{"formula": "L12 PtNi3", "case": "Ir(Ni) center, site fraction 1/24", "xc": "LDA", "density of states N(E) averaged over approximately E_F ± 0.4 eV [states/eV per atom]": 1.603, "electron spin polarization in an energy window around E_F [%]": -42.64, "total magnetic moment per cell [μ_B]": 17.67, "highest spin magnetic moment among all atomic sites [μ_B]": 0.745}
{"formula": "MnFeCo2Ni4", "sg": "P-4m2, no. 115", "case": "Cu(Mn) center, site fraction 1/4", "xc": "r²SCAN", "substitution energy [eV]": 1.0}
{"formula": "ZrAuAl2", "sg": "P4/mmm, no. 123", "case": "Pt(Au) center, site fraction 1/8", "xc": "r²SCAN", "density of states N(E) averaged over approximately E_F ± 0.4 eV [states/eV per atom]": 0.374}
{"formula": "MoCo2Ni", "sg": "I4/mmm, no. 139", "case": "neutral Mo(Ni) center, simulation box of 32 atoms", "xc": "r²SCAN", "avg. 1NN radial relaxation around the defect (+ outward, − inward) [angstrom]": 0.036, "maximum displacement of a host atom from its unrelaxed position [angstrom]": 0.074}
{"formula": "Pd9GaSn2", "sg": "P4/mmm, no. 123", "xc": "HISS", "bulk modulus K [GPa]": 169}
{"formula": "In3Al2Sb5", "sg": "Cm", "case": "neutral In-on-Al antisite (site 1 of 2), 30-atom cell", "xc": "HSE", "calculated largest spacing between adjacent energy levels near the Fermi level [eV]": 0.889, "calculated E_gap (HOMO-LUMO) [eV]": 0.889}
{"formula": "nickel cobalt sulphide", "sg": "I41/amd, no. 141", "case": "Ga(Ni) center, site fraction 1/4", "xc": "PET-OMat-S (machine-learned potential)", "substitution energy [eV]": -0.1}
{"formula": "CaNi2Ga2", "sg": "I4/mmm", "case": "(100) surface, 4.1 Å film", "xc": "GGA-PBEsol", "remark": "doubtful", "density of states N(E) averaged over approximately E_F ± 0.2 eV [states/eV per atom]": 0.446}